Simulation summary

(101) face of alpha-cristobalite SiO₂ carrying 4.9 hydroxyls per square nanometre as single silanols, C atom (in C6H20HfN3O3Sn; bonded to 3 H and N; C-N 1.47 Å; one of 2 alike) of the adsorbed product of the step Sn-O-H* + Hf(NMe2)4 → Sn-O-Hf(NMe2)3* + HNMe2 (earlier: SnCl4 binds at O-H and loses Cl as HCl, then H2O replaces the grafted group's Cl with OH, releasing HCl (three times)), at a coverage of 0.61/nm²; r2SCAN+rVV10 (remark: the product may have lower forms); shortest bond length C-H 1.09 Å; longest bond length C-H 1.10 Å; height above the adsorbate-free surface's top heavy atom 2.9 Å
clean MgO(100), C atom (in C3H9Si; bonded to 3 H and Si; one of 3 alike) of reacted SiMe3Cl (split into C3H9Si (on O) and Cl (on Mg)), at a coverage of 0.71/nm²; r2SCAN+rVV10 (remark: other products may be lower); shortest bond length C-H 1.09 Å; longest bond length C-H 1.10 Å; bond length C-Si 1.86 Å; height above the adsorbate-free surface's top heavy atom 3.0 Å
bare NiSi(010), in the setting Pnma, whose b is the shortest axis, C atom (in C2H5Zn; bonded to 3 H and C) of reacted ZnEt2 (split into C2H5Zn (on Ni and Si) and C2H5 (on Si)), coverage 0.44 per nm²; r2SCAN+rVV10 (remark: the thin slab distorts; the surface is metastable, as it has a lower form; other products may be lower); shortest bond length C-H 1.09 Å; longest bond length C-H 1.10 Å; bond length C-C 1.52 Å; height above the adsorbate-free surface's top heavy atom 3.2 Å
gaseous tetrakis(dimethylamido)hafnium (Hf(NMe2)4), C atom (bonded to 3 H and N; one of 8 alike), free gas-phase molecule; r2SCAN+rVV10; shortest bond length C-H 1.09 Å; longest bond length C-H 1.10 Å; bond length C-N 1.44 Å